Calculated properties

When a free-standing Hf₀.₅Zr₀.₅O₂ slab (parent phase: tetragonal P42/nmc, orientation: (101), cation layers: 6) (indexed on a 3.6 × 3.6 × 5.2 Å cell, Hf and Zr in alternate planes, with 2 H2O taken up on each face, doped with 2 Y for Hf and 1 O vacancy per 45 Å² cell, dopants in the second cation layer at the face with the higher vacuum level before doping) is calculated with PBEsol on r²SCAN+rVV10 geometries (remark: not checked against measurements), the energy to dissolve bixbyite Y₂O₃ in the host and precipitate monoclinic HfO₂ is -0.364 eV per Y.
When the W-F pair (W(In)–Fᵢ) in IGZO (InGaZnO₄) in P2/m, #10 (Ga and Zn ordered in rows, charge +1, spin 1/2, on the In site with 6 O at a mean 2.19 Å, about Cs symmetry, nucleus: In with 6 O at 2.12 to 2.32 Å, 3.32 Å from the atom with the most spin, mean of 2 alike) is calculated with PBEsol on HSE06 geometries (remark: sensitive to the k-mesh), the spin density integrated over the atom's Voronoi cell is 0.000 electrons.
We ran optB88-vdW//rev-vdW-DF2 on the dissociation of adsorbed NH₂ into adsorbed NH and H on the Si/Ti-terminated Ti₅Si₃(0001) surface (remark: not checked against measurements; the program warned about an electronic state) and found that its energy change of the surface reaction, each species adsorbed on its own is -1.79 eV.
We ran rev-vdW-DF2 on an ordered monolayer of the carboxylic acid C7HF5O2 (R-COOH → RCOO* + H*, R = pentafluorophenyl, H* on a surface anion) on adsorbate-free α-Al₂O₃(0001) (remark: not checked against measurements; a small difference, which magnifies errors; at one density or more, a surface atom has sunk, which raises the work function, and another form may be as low) and found that its reaction energy ΔE_r per molecule inserted into the monolayer (from 2.04 to 2.56 molecules/nm², negative if downhill) is -1.6 eV.
We ran HSE06 on r²SCAN geometries on a Ga atom (bonded to 5 O; to 4 O without the defect; 3.87 Å from the defect) at an O vacancy holding one H (charge +1; as H on metal; the missing O was bonded to 3 Ga; nearest metals Ga at 1.6 Å, Ga at 2.8 Å, Ga at 3.0 Å, Ga at 3.1 Å and Ga at 3.3 Å) in amorphous Ga2O3 (remark: such values missed their lab check; a learned potential made the glass) and found that its C_Q(⁷¹Ga) is 22.3 MHz.
We ran binary-encounter-Bethe (BEB) theory on G0W0 levels//ωB97X-D3(BJ) on gaseous S(NEtMe)2 (name: bis(ethylmethylamido)sulfur) (remark: not checked against measurements) and found that its total ionisation cross section σ_ion for 70 eV electrons is 26.9 Å², its total ionisation cross section σ_ion for 100 eV electrons is 26.0 Å², its total ionisation cross section σ_ion for 200 eV electrons is 20.4 Å², its total ionisation cross section σ_ion for 500 eV electrons is 11.8 Å² and its total ionisation cross section σ_ion for 1000 eV electrons is 7.14 Å².
We ran transition-state theory on r²SCAN+rVV10 on the reaction C=C + HBr → C(Br)-CH of one molecule with one C=C bond in hydrogenated amorphous carbon (a-C:H) with 36% H (modelled as C96H54) (at one 1.37 Å bond picked for a low product, with the attacked C bonded to 1 H and 2 C, and the double bond's other C to 3 C at angles of 108° and 127° to the bond) (remark: not checked against measurements; the glass is a bond-switching model; other bonds change too; the highest of 2 saddles; the molecule is no longer intact at the start; no tunnelling or back reaction) and found that its log10 of the pre-exponential factor in s⁻¹ at 25 °C, including the zero-point contribution is 13.1, its log10 of the pre-exponential factor in s⁻¹ at 400 °C, including the zero-point contribution is 12.7 and its log10 of the pre-exponential factor in s⁻¹ at 900 °C, including the zero-point contribution is 12.6.
We ran HSE06 on r²SCAN+rVV10 geometries on 2H-WS₂ (space group P63/mmc) with Hf replacing 4.17% of the W atoms (7.7×10²⁰ cm⁻³) (bulk layered host at its undoped r2SCAN+rVV10 lattice constants, regularly spaced neutral dopants, without spin-orbit effects) (remark: not checked against measurements) and found that its ΔE_C on doping (host-core aligned) is 0.053 eV, its conduction-band-edge spectral weight after doping is 96 % and its atom-projected weight of Hf at the conduction band edge E_C is 0.4 %.
We ran harmonic transition-state theory on r²SCAN+rVV10//rev-vdW-DF2 on the reaction Ti(N(CH3)2)2Cl2* → Ti(N(CH3)2)2Cl* + Cl* on Al-terminated γ-TiAl(110) precovered with 7.3 Cl per nm² (1.37 nm² cell) (remark: the same calculation in rev-vdW-DF2 missed its lab check on clean surfaces' barriers; the surface itself rearranges; the layer rearranges into a lower form than its reference; the layer has a lower arrangement that the search missed; the saddle has no imaginary mode on a rigid slab; counts from the reactant's rearranged layer; the top may be too high, as its layer is in a higher form than the reactant's; the search may have missed a lower arrangement of the layer; may include a further rebuilding of the surface; the layer is metastable; the slab's lower magnetic state isn't used; may be too fast, as any rise to the separated fragments isn't counted) and found that its log10 k_fwd (s⁻¹) at 200 °C is 2.8, its log10 k_fwd (s⁻¹) at 300 °C is 3.6 and its log10 k_fwd (s⁻¹) at 400 °C is 4.2.
We ran r²SCAN+rVV10 on one Kr atom in MgSiO₃ (amorphous) (guest stationary in the most stable position of one cell, its centre 2.61 Å from the nearest atom of the empty glass, nearest guest–host pair Kr–Mg at 2.64 Å) (remark: a learned potential made the glass; bonds of the glass change) and found that its highest harmonic normal-mode frequency of the gas species with the glass network fixed is 160 cm⁻¹, its 2nd highest harmonic normal-mode frequency of the gas species with the glass network fixed is 120 cm⁻¹ and its 3rd highest harmonic vibrational wavenumber of the guest in the rigid glass is 100 cm⁻¹.
We ran LAK on r²SCAN geometries on heavily Ge-doped InAlP₂ (P-4m2) with 6.25% substitution on the Al sublattice (6.8×10²⁰ cm⁻³) (periodically doped ordered alloy, neutral impurities, r2SCAN cell parameters from before doping, excluding SOC) (remark: not checked against measurements) and found that its calculated average position of the spin-majority impurity-derived gap band with respect to the valence band top is 1.75 eV, its calculated in-gap impurity band minimum above the VBM (majority spin) is 1.58 eV, its calculated upper limit of the majority-spin band of impurity gap states above the valence-band maximum (VBM) is 1.84 eV, its occupancy of the majority-spin in-gap impurity band is 100 %, its in-gap IB weight on Ge (majority spin, ↑) is 29 % and its contribution from the neighbours of Ge to the impurity band in the band gap (majority spin) is 45 %.
We ran r2SCAN on diffusion of the Si vacancy along the coincidence interface of tetragonal MoSi2(110) with TiN(001) (6:12 surface unit cells, twist angle 1.7°, in-plane strain in TiN of 2.7% and -3.8%) (remark: this method missed its lab check; an idealized interface) and found that its E_segr vs the same defect in bulk MoSi₂ (<0 = bound) is -1.52 eV.
We ran r2SCAN on a Ga atom (bonded to 4 O at 1.82 to 1.92 Å) (the lower in coupling of 2 such) in amorphous GaZnO_x (Ga/Zn = 1/2) (non-defective cell, melt-quench realization 6) (remark: such values missed their lab check; a learned potential made the glass) and found that its C_Q(⁷¹Ga) is -14.2 MHz and its η (EFG) is 0.34.
When an F atom (bonded to C, and to Mo of the surface; one of 2 alike) of intact adsorbed CF2 on bare Mo(110) (coverage 0.89 per nm²) is calculated with r²SCAN ΔSCF on r²SCAN+rVV10 geometries (remark: not checked against measurements; at best metastable, as a reacted form is lower), the ΔBE(F 1s) vs. F bonded to C in CF₂(g) (adsorbate-free surface work function Φ added) is -4.80 eV, the F 1s BE shift, initial-state part (adsorbate-free surface WF added, reference: F bonded to C in gas-phase CF₂) is -0.65 eV and the F 1s BE shift due to final-state effects, referenced to F bound to C in CF₂ vapor (WF of the adsorbate-free surface added to the BE) is -4.15 eV.
We ran r2SCAN on an O vacancy with 2 F atoms added near the interface between SiO₂ and the polar faces of Al₀.₂₅Ga₀.₇₅N (interface 1, a-SiO₂ on the metal face of Al₀.₂₅Ga₀.₇₅N(0001), 1.0 Å into the SiO₂) (remark: one site in one model; includes a wider rearrangement of the stack; not checked against measurements) and found that its binding energy of 2 F atoms with respect to free atoms, positive for bound, Fermi level at the Al₀.₂₅Ga₀.₇₅N valence-band edge is 8.57 eV and its E_b relative to 2 isolated F atoms (E_b > 0 if bound), E_F at midgap of Al₀.₂₅Ga₀.₇₅N is 11.47 eV.
We ran HSE06 on r²SCAN geometries on an O atom (bonded to 4 Zn; 3.00 Å from the defect) at an O vacancy (charge 0; the missing O was bonded to 1 Ga and 2 Zn; nearest metals Ga at 1.5 Å, Zn at 1.5 Å, Zn at 2.2 Å, Zn at 3.2 Å and Zn at 3.6 Å) in amorphous GaZnO_x (Ga/Zn = 1/5) (remark: such values missed their lab check; a learned potential made the glass; the sign means little, as η is near 1) and found that its ¹⁷O quadrupolar coupling constant C_Q is -0.91 MHz.
When O interstitial in amorphous In-Ga-O (In:Ga = 1:1) (mean of the values at the individual sites) is calculated with HSE06 (relaxed in HSE06) (remark: a learned potential made the glass; not checked against measurements; it may sooner change its charge at most sites; a lower hop is often missed), the lowest single-hop barrier (charge 0, the O-O bond passes to another pair of O) is 1.24 eV.
We ran PBEsol ΔSCF on HSE06 geometries on an O atom (bonded to 1 Zn at 1.98 Å and 3 In at 2.14 to 2.36 Å; 4.6 Å from the defect's centre; 2.5 Å into the amorphous In3GaZn2O8 from the interface) at an O vacancy (charge +2; 5.2 Å into the amorphous In3GaZn2O8 from the interface) in a stack of a-Al₂O₃ on a-In₃GaZn₂O₈ (remark: atoms' shifts narrowly missed their lab check; one small model of the interface; includes a wider rearrangement of the stack) and found that its O 1s chemical shift relative to the same atom in the absence of the defect is 0.54 eV, its initial-state O 1s binding energy shift relative to the same atom in the defect-free structure is 0.57 eV and its final-state component of the O 1s CLS vs. the same atom in the defect-free cell is -0.03 eV.
When the third transition state in the aqueous cleavage of the Si-O bond of SiF3-OH by water (helped by H3PO4) (3 further explicit waters, etchant at 1 mol/L, associative path; at this point: H transfer) is calculated with ωB97M-V/SMD//B3LYP-D4 (remark: a structure keeps a stray imaginary mode), the Wiberg bond index of the Si–O bond to the leaving group is 0.58, the intrinsic atomic orbital partial charge on the central silicon atom is 2.03 e and the net atomic charge of the leaving O from IAO population analysis is -0.76 e.
We ran rev-vdW-DF2 on the reaction Ni(CH3N(CH3)CH2C(CH3)O)(dmap)* → Ni(dmap)* + CH3N(CH3)CH2C(CH3)O* on Al-terminated Ni2Al3(10-11) (dmap: 1-dimethylamino-2-propoxide) (remark: this method missed its lab check; a bond is so stretched that an adsorbate may be little more than its pieces) and found that its intrinsic activation energy of the surface step, from the adsorbed reactant is 0.92 eV.
We ran r²SCAN+rVV10 on a substrate-free Hf₀.₅Zr₀.₅O₂ film 6 cation layers thick, cut parallel to the (001) plane of the antipolar Pbca crystal (indices defined for lattice constants 10.0, 5.2, 5.1 Å, hafnium and zirconium occupying alternate planes, double-sided adsorption with 2 HF per side in a 53 Å² cell) (remark: the same calculation in HSE06 missed its lab check; sensitive to the arrangement of H; the k-mesh can miss a band edge) and found that its E_vac − E_VBM(bulk) averaged over both surfaces is 7.31 eV.
When the etch step COF2(g) → COF (on 2 Si) + F (on 1 Si) (COF2 breaking its C-F bond) on clean Si(100)-p(2×2) with buckled dimers (1.18 nm² slab cell) is calculated with r²SCAN+rVV10 (remark: the saddle covers only a later part of the step), the zero-point vibrational energy correction to the TS energy, with separated reactants as the zero of energy is -0.01 eV.
When the aqueous cleavage of the Si-F bond of Si(OH)3-F by water (2 further explicit waters, in pure water, associative path) is calculated with ωB97M-V/C-PCM//B3LYP-D4 (remark: this method missed its lab check), the activation free energy at 25 °C (largest rise from the reactants or any earlier minimum) is 87.1 kJ/mol and the log10(k_Eyring/s⁻¹) per bond at 25 °C in pure water is -2.5.
When Si–Si bond scission by NH₂O⁻ in water for the silicon model cluster SiF₃–SiH₃ (3 extra explicit H2O, [etchant] = 1 M, associative pathway) is calculated with ωB97M-V/SMD//B3LYP-D4 (remark: this method missed its lab check), the electronic complexation energy (reactant complex minus separated reactants) is -21.0 kJ/mol, the electronic energy of intermediate 1 (adduct) referenced to the infinitely separated reactants is -99.1 kJ/mol, the ΔE(TS2) relative to separated reactants, Si-O bond formation with H transfer is -78.4 kJ/mol, the E_el(INT2, adduct) − E_el(separated reactants) is -142.6 kJ/mol, the electronic energy of TS3 (Si-N bond cleavage) relative to the separated reactants is -109.0 kJ/mol and the electronic energy of INT3 (adduct) relative to the separated reactants is -149.1 kJ/mol.
When cyclo[C(CH₂CH₃)(SiCl₃)CHCHCHCH]* + * → cyclo[C(CH₂CH₃)(SiCl₂)CHCHCHCH]* + Cl* on Ni/Si-terminated NiSi(010), Miller indices referred to axes with b < a < c is calculated with optB88-vdW//rev-vdW-DF2 (remark: not checked against measurements), the energy change of the surface reaction, each species adsorbed on its own is -1.16 eV.
When the reaction P-O + HBr → P-Br + H-O of one molecule with one P-O bond in P-doped amorphous SiO2 (PSG) with eight Si atoms for every P atom (simulation cell Si₃₂P₄O₇₄) (at one 1.54 Å bond picked as typical, with the attacked P bonded to 4 O, and the leaving O to 1 P and 1 Si at an angle of 157° to the bond, before the molecule comes) is calculated with r²SCAN+rVV10 (remark: the glass is a bond-switching model), the q_Bader(attacked P) is 3.77 e and the QTAIM charge of the leaving O atom is -1.61 e.
We ran r2SCAN on a single interstitial Ta atom in a-Ni₆₀Nb₄₀ (inserted into the largest voids, then relaxed, average over sites) (remark: not checked against measurements; a learned potential made the glass) and found that its dissolution energy relative to bulk Ta is 0.63 eV and its saddle-point energy of the lowest-barrier hop relative to bulk Ta is 2.26 eV.
When a substitutional Au dopant in carbon (C) in Fd-3m, #227 (charge 0, spin 3/2, about Td symmetry, nucleus: C with 4 C at 1.52 to 1.55 Å, 3.94 Å from the atom with the most spin, mean of 12 alike) is calculated with DD-PBE0 on HSE06 geometries, the isotropic ¹³C hyperfine coupling constant is 11.6 MHz, the ¹³C anisotropic hyperfine parameter b (A∥ = a + 2b) is 1.40 MHz and the spin density integrated over the atom's Voronoi cell is 0.032 electrons.
When a near-interface Si-O bond (regular, non-defective) in SiO₂ on polar-face 4H-SiC, structural model 4 (1.4 Å into the amorphous SiO2 from interface 1, the Si face, (0001), of 4H-SiC against SiO2, total charge 0, reaction: Si-O + H2O → Si-OH + H-O) is calculated with RPBE + transition-state theory with a kT/h prefactor (remark: one path at one site in one model; not checked against measurements), the lg(k_f/s⁻¹), ZPE-corrected, at 125 °C is -5.6, the lg(k_f/s⁻¹), ZPE-corrected, at 400 °C is 2.2, the log10(k_rev/s⁻¹) with zero-point energy correction at 125 °C is 8.1 and the log10(k_rev/s⁻¹) with zero-point energy correction at 400 °C is 10.3.
When an antiparallel bilayer of H-WTe2 on SnS2 in AbC CbC stacking (sites lettered from the bottom, anions in capitals, strained to a common lattice) is calculated with rev-vdW-DF2 (remark: not checked against measurements; rough, as the gap is nearly or fully closed; sensitive to the choice of valence shells), the energy relative to AbC AcA stacking is 94.77 meV per unit cell and the vertical distance between the nearest atomic planes of adjacent layers is 3.848 Å.
We ran harmonic transition-state theory on RPBE//rev-vdW-DF2 on the reaction Ti(CH3)Cl3* → TiCl3* + CH3* on Al-terminated Al3Ti(110) precovered with 17.1 H per nm² (1.4 nm² cell) (remark: the saddle has no imaginary mode on a rigid slab; the layer rearranges into a higher form than its reference, and a lower one may exist; the search may have missed a lower arrangement of the layer; may be too fast, as any rise to the separated fragments isn't counted) and found that its log10 k_fwd (s⁻¹) at 200 °C is 6.7, its log10 k_fwd (s⁻¹) at 300 °C is 7.6 and its log10 k_fwd (s⁻¹) at 400 °C is 8.3.
We ran r²SCAN+rVV10 on a shorted capacitor of tetragonal (P4mm) PbZr0.5Ti0.5O3 (001) between V(001) electrodes (17 cation planes thick, ending in PbO, ordered alloy, bcc V strained to fit the film, single domain, planes counted from the interface that the polarization points away from) (remark: not checked against measurements; the electrode is strained by up to 5.3%; an interface reacted) and found that its average Bader charge of the cations in cation plane 1 is 0.43 e, its average Bader charge of the cations in cation plane 2 is 2.39 e, its average Bader charge of the cations in cation plane 3 is 1.40 e, its average Bader charge of the cations in cation plane 4 is 2.46 e, its average Bader charge of the cations in cation plane 5 is 1.40 e and its average Bader charge of the cations in cation plane 6 is 2.46 e.